First-principles data

Sc₃In₃Al₂N₈ (space group C2), Hf_Sc (site 3 of 3), 1 out of 6
functional: AM05
theoretical widest DOS gap near the Fermi level EF: 1.841 eV
theoretical E_gap (HOMO-LUMO): 0.000 eV

Ta₈Ir (110) (space group I4/mmm), slab thickness = 6.8 Å
functional: hybrid DFT (HSE06)
remark: doubtful: it includes the strain energy of another functional's geometry
surface energy σ: 2.98 J m-2

AuCu₄Mg₂Zn₂ (space group Imm2)
functional: hybrid DFT (HSE06)
density of states within about 0.4 eV of the Fermi energy: 0.237 states/eV per atom
E_mix (ref. AuCu₄Zn₄ and AuCu₄Mg₄, both I4/mmm): -14.45 meV atom⁻¹

Ru₂CoAl₃ (101̄0) (space group P3̄m1), slab thickness = 10.8 Å
functional: DFT-PBEsol
WF: 4.59 eV

FeNiGa₆ (space group Pmn2₁)
functional: DFT-PBEsol
E_form: -0.27 eV atom⁻¹

Zr₂FeSi₂ (space group C2/m)
functional: hybrid DFT (HSE06)
density of states within about 0.2 eV of the Fermi energy: 0.321 states/eV per atom

HfRuSi (100) (space group Pnma), slab thickness = 15.9 Å
functional: r2SCAN+D3(BJ)-ATM
surface energy σ: 3.04 J m-2

TaZrS₄ (space group P2/m), Sb_S (next to 2 Ta and 1 Zr), 1 out of 16
functional: r2SCAN+D3(BJ)
remark: doubtful: the average over energy may be far from the value at the Fermi level itself, and can even change the other way
density of states within about 0.4 eV of the Fermi energy: 0.321 states/eV per atom

Rh₃CuAl₄ (space group Pmmm), Ni_Cu, 1 out of 4
functional: optPBE-vdW
remark: doubtful: it includes the strain energy of another functional's geometry
substitution energy: -0.75 eV

ordered GeS₀.₃₇₅Se₀.₆₂₅ (space group P1), neutral Oᵢ, pure-element reservoirs, 32-atom supercell
functional: DFT (LDA)
remark: doubtful: it includes the strain energy of another functional's geometry
ΔEf: -1.27 eV

Y₂Co₃AlGe₄ (space group P4̄m2), neutral Ge_Co (5-fold site), pure-element reservoirs, 30-atom supercell
functional: DFT-PBEsol
ΔEf: 0.69 eV

Mg₃Ag₁₂Al (space group P4/mmm)
functional: DFT (r2SCAN)
density of states within about 0.4 eV of the Fermi energy: 0.290 states/eV per atom